Q: What does r2SCAN+D3(BJ) give for a two-dimensional structure of GaTe (gallium telluride) (R-3m, no. 166) (1 monolayer)?
A: The ionization energy is 5.46 eV.
In the lab, GaTe (C2/m) shows an ionisation energy of 4.95 eV.

Task: estimate the DFT (LDA) result for the ordered Na0.5Li0.5BeP (11-20) surface (P-3m1, no. 164) (d_slab = 7.3 Å).
Answer: ionization energy 4.77 eV

Task: estimate the DFT-PBEsol result for the ordered Ga0.8Al0.2Sb (100) surface (I-4, no. 82) (d_slab = 14.5 Å).
Answer: ionization energy 4.83 eV

Task: estimate the mTASK result for a two-dimensional structure of niobium molybdenum oxide (Nb2Mo2O11) (R-3m, no. 166) (2 layers thick).
Answer: ionization energy 9.17 eV

Q: What does DFT (LDA) give for the monoclinic hafnia (110) surface (d_slab = 7.2 Å)?
A: The ionization energy is 6.41 eV.

Task: estimate the HSE12s result for the YAsSe (010) surface (Pnma, no. 62) (d_slab = 7.7 Å).
Answer: ionization energy 5.32 eV

Q: What does HSE12 give for the (100) surface of Ag2CdSiS4 (I-42m) (13.8 Å film)?
A: The ionization energy is 6.90 eV.

Task: estimate the r2SCAN-L result for a sheet of HfZrSnSe6 (R3) (1 layer).
Answer: ionization energy 5.96 eV

Task: estimate the AM05 result for the ordered In0.25Ga0.75P0.25As0.75 (11-20) surface (R3m, no. 160) (d_slab = 4.0 Å).
Answer: ionization energy 5.23 eV

Task: estimate the DFT-r2SCAN result for the (11-20) surface of CsKZn2As2 (P-3m1) (8.4 Å film).
Answer: ionization energy 3.57 eV

Task: estimate the DFT-PBEsol result for the ordered In0.5GaAl0.5O3 (001) surface (C2/c, no. 15) (d_slab = 10.4 Å).
Answer: ionization energy 6.71 eV

Task: estimate the r2SCAN+D3(BJ)-ATM result for the (100) surface plane of calcium silver tin sulfide (CaAg2SnS4) (I-42m, no. 121) (d_slab = 12.2 Å).
Answer: ionization energy 5.89 eV

Q: What does DFT (LDA) give for the (010) surface plane of lithium aluminum gallium oxide (Li3AlGa2O6) (Cm, no. 8) (d_slab = 13.8 Å)?
A: The ionization energy is 6.13 eV.

Task: estimate the SCAN result for the SiGe2N4 (010) surface (P21/m, no. 11) (d_slab = 7.6 Å).
Answer: ionization energy 6.11 eV

Q: What does r2SCAN+rVV10 give for the (10-10) surface of NiRhF6 (R-3) (4.3 Å film)?
A: The ionization energy is 7.80 eV.

Task: estimate the HISS result for a two-dimensional structure of In2Te5 (diindium pentatelluride) (C2/m, no. 12) (3 layers thick).
Answer: ionization energy 5.47 eV

Q: What does DFT (LDA) give for the ordered Mg0.5Cd0.5S0.75Se0.25 (010) surface (Cm, no. 8) (d_slab = 8.2 Å)?
A: The ionization energy is 6.21 eV.

Q: What does DFT-HSE06 give for the (101) surface plane of sodium beryllium phosphide (NaBeP) (P4/nmm, no. 129) (d_slab = 13.0 Å)?
A: The ionization energy is 4.74 eV.

Q: What does DFT-HSE06 give for a sheet of Si2Se (Cmcm) (3 layers)?
A: The ionization energy is 5.07 eV.

Q: What does DFT-r2SCAN give for the ordered Sc0.5In0.25Al0.25N (110) surface (P4mm, no. 99) (d_slab = 8.9 Å)?
A: The ionization energy is 4.02 eV.

Q: What does DFT-r2SCAN give for a neutral S vacancy defect (Vac_S) in a sheet of hafnium titanium sulfide (Hf2TiS6) (36-site supercell)?
A: The ionization energy is 5.48 eV.

Task: estimate the TASK result for a two-dimensional structure of ReSTe (P-1, no. 2) (1 monolayer).
Answer: ionization energy 5.06 eV

Task: estimate the BLYP result for the ordered CdSe0.5Te0.5 (110) surface (Pmn21, no. 31) (d_slab = 8.0 Å).
Answer: ionization energy 4.82 eV

Task: estimate the MS0 result for a sheet of Ga2SnI6 (R3) (2 layers).
Answer: ionization energy 5.98 eV